First-principles data

With RPBE//r2SCAN+rVV10, we obtain for the reaction B2H6(g) → BH3* + BH3(g) (dissociative adsorption) at the two atoms of one dimer (bare Si and bare Si) on otherwise Cl-covered Si(001) with a (2×1) reconstruction (in-plane supercell area 2.36 nm²) (remark: r2SCAN+rVV10 missed its lab check on barriers; the saddle covers only part of the step) a forward reaction barrier from the adsorbed state of 0.27 eV, an E_TS − E(separated reactants) of 0.35 eV and an overall energy barrier including desorption (largest rise from any state to a later one) of 0.35 eV.
Calculations on the reaction C3H9Si* + H2 → C3H10Si + H* at a full inhibitor layer of (dimethylamino)trimethylsilane (bound by SiMe3(NMe2) + H* → SiC3H9* + C2H7N; 2.8 per nm²) on amorphous SiO2 with 4.1×10¹⁴ OH/cm² (in-plane cell area 1.45 nm²) with ωB97M-V//r2SCAN+rVV10 (remark: r2SCAN+rVV10 missed its lab check on layers' densities and losses; one patch of a glass that a learned potential made; the slab has a lower form) yield a transition-state energy relative to the adsorbed state of 2.63 eV, an energy of the transition state with respect to the separated reactants of 2.59 eV, a reaction energy from the separated reactants to the adsorbed products of 0.83 eV, a ΔE_rxn (separated reactants → separated products) of 1.29 eV and a ΔE_des (gaseous product) of 0.46 eV.
With r2SCAN+rVV10, we obtain for the reaction CH3* + H* → CH4(g) (recombinative desorption) at the two atoms of one dimer (Ge-CH3 and Ge-H) on otherwise passivated Si(001)-(2×1):Cl surface (A_cell = 2.36 nm²) (remark: this method missed its lab check on barriers) a barrier height ΔE‡ of 2.40 eV and an E(TS) − E(adsorbed products) of 1.35 eV.
With RPBE//r2SCAN+rVV10, we obtain for the etch step *Ti + *OH + HCl(g) → *Ti-Cl + H2O(g) (HCl turning OH into H2O) on TiN(111), with a full layer of O in the places of the next N, and H on one O in three (0.93 nm² slab cell) (remark: not checked against measurements; a lower path may exist; a structure isn't fully relaxed; a surface atom is also pulled from its site) an intrinsic barrier from the adsorbed state of 2.14 eV, an E_TS − E_separated reactants of 1.97 eV and a reverse reaction barrier with the products still adsorbed of 0.89 eV.
With rev-vdW-DF2//r2SCAN+rVV10, we obtain for the reaction Ru(PhEt)(Et-chd) → Ru(PhEt)* + Et-chd (Ru(PhEt)(Et-chd) = (1-ethyl-1,4-cyclohexadiene)(ethylbenzene)ruthenium) at a full inhibitor layer of acetylacetone (enol) (bound by Hacac + NH2* → C5H7O2* + NH3; 3.4 per nm²) on amorphous Si3N4 with 4.3 NH2 and 4.3 NH per nm² (1.16 nm² cell) (remark: not checked against measurements; crowded by its periodic images; from a constrained structure, not a true saddle; its edge-sharing tetrahedra may be unusually reactive; one patch of a glass that a learned potential made; the slab has a lower form) a transition-state energy relative to the adsorbed state of 5.79 eV.
With r2SCAN+rVV10, we obtain for the reaction Si2H6(g) → SiH3* + SiH3* (dissociative adsorption) at the two atoms of one dimer (bare Si and bare Si) on H-terminated Si0.75Ge0.25(001)-(2×1) apart from the reaction site, pseudomorphically strained to Si (−1.0%) (in-plane supercell area 2.36 nm²) (remark: this method missed its lab check on barriers; one random arrangement of the alloy) a forward reaction barrier from the adsorbed state of 0.55 eV, an E_TS − E(separated reactants) of 0.09 eV, a reverse activation energy of 2.75 eV and an E_a,overall (largest energy increase from any state to a later one) of 0.55 eV.
Calculations on the reaction OH* + triazole → C2H2N3* + H2O (triazole = 1,2,4-triazole) on amorphous Al2O3 with 7.2×10¹⁴ OH/cm² (in-plane cell area 1.11 nm²) with rev-vdW-DF2//r2SCAN+rVV10 (remark: r2SCAN+rVV10 missed its lab check on barriers; a lower path may exist; includes a surface proton's move; one patch of a glass that a learned potential made; other bonds change too; the slab has a lower form) yield a transition-state energy relative to the adsorbed state of 1.21 eV.
Calculations on the reaction SiH3* → SiH* + H2(g) (elimination from an adsorbed fragment; the group's H leaves with one of its own H atoms) at the two atoms of one dimer (Ge-SiH3 and Ge-H) on otherwise H-covered Ge(001) with a (2×1) reconstruction (in-plane supercell area 2.56 nm²) with rev-vdW-DF2//r2SCAN+rVV10 (remark: not checked against measurements) yield an E_act of 2.04 eV and a reverse activation barrier measured from the adsorbed final state of 0.33 eV.
With rev-vdW-DF2//r2SCAN+rVV10, we obtain for the reaction O-H* + O-Hf(NMe2)3* → (O)2Hf(NMe2)2* + HNMe2 (later ligand exchange; following O-H* + Hf(NMe2)4 → O-Hf(NMe2)3* + HNMe2; the grafted Hf is bonded to two O of the surface) on hydroxylated monoclinic HfO2(-111), with 2.3 terminal OH and 2.3 bridging OH per nm² (1.31 nm² cell) (remark: r2SCAN+rVV10 missed its lab check on barriers) an E_act of 1.24 eV, a reverse activation barrier measured from the adsorbed final state of 0.72 eV and an overall energy barrier including desorption (largest rise from any state to a later one) of 1.58 eV.
Calculations on the reaction Al (adatom) + Si (top layer) → Al (top layer) + Si (adatom) (an adatom's exchange into the top layer) on clean Si0.5Ge0.5(001)-2×1, strained to the lattice of Si (−2.0%) (2.36 nm² cell) with RPBE//r2SCAN+rVV10 (remark: not checked against measurements; one random arrangement of the alloy) yield an E_act of 1.09 eV and a reverse barrier from an intermediate of 0.64 eV.
Calculations on the reaction Hhfac → C5HF6O2* + H* (by C-H scission; Hhfac = hexafluoroacetylacetone (enol)) on clean W(110) surface (in-plane cell area 1.13 nm²) with RPBE//r2SCAN+rVV10 (remark: r2SCAN+rVV10 missed its lab check on barriers) yield a transition-state energy relative to the adsorbed state of 1.10 eV and an energy of the transition state with respect to the separated reactants of -0.02 eV.
With r2SCAN+rVV10, we obtain for the etch step HCl(g) → Cl (on 3 Ag) + H (on 3 Ag) (HCl breaking its H-Cl bond) on clean Ag(111) surface (1.15 nm² slab cell) (remark: not checked against measurements) an intrinsic barrier from the adsorbed state of 0.43 eV, an E_TS − E_separated reactants of 0.20 eV, a reverse activation energy of 1.12 eV and an E_a,overall (largest rise from any state to a later one) of 0.43 eV.